HSE06 run on (001) Ta₃Hf₂ surface (space group No. 12), 8.7 Å film (remark: doubtful: it includes the strain energy of another functional's geometry) finished: E_surf = 2.22 J/m2
r2SCAN run on (100) CuPdSrGe₂ surface (space group No. 119), 8.6 Å film finished: E_surf = 1.04 J/m2
mBEEF run on (010) PdCrAs surface (space group No. 62), 5.7 Å film (remark: doubtful: it includes the strain energy of another functional's geometry) finished: E_surf = 1.14 J/m2
r2SCAN+SOC run on (110) AgZrHf surface (space group No. 123), 4.5 Å film (remark: doubtful: it includes the strain energy of another functional's geometry) finished: E_surf = 1.81 J/m2
HISS run on (101) ZnNi₂Y₃ surface (space group No. 123), 6.5 Å film (remark: doubtful: it includes the strain energy of another functional's geometry) finished: E_surf = 1.46 J/m2
PET-OMat-S (machine-learned potential) run on CaMgGa2Al (space group I-4m2), (100) surface, 8.5 Å film finished: E_surf = 0.81 J/m2
HSE06 run on (001) Ru₂GdB₂ surface (space group No. 70), 4.9 Å film (remark: doubtful: it includes the strain energy of another functional's geometry) finished: E_surf = 2.22 J/m2
PBEsol run on (100) RhLaPF surface (space group No. 129), 3.9 Å film finished: E_surf = 1.10 J/m2
r2SCAN run on Sc5Si3 (space group I4/mcm), (101) surface, 4.8 Å film finished: E_surf = 1.38 J/m2
r2SCAN run on (100) ZnLiKTe₂ surface (space group No. 119), 4.3 Å film finished: E_surf = 0.27 J/m2
r2SCAN run on (100) Zn₃CaGe₂ surface (space group No. 12), 21.5 Å film finished: E_surf = 0.92 J/m2
r2SCAN run on (112̄0) InY₂P surface (space group No. 166), 5.8 Å film finished: E_surf = 1.23 J/m2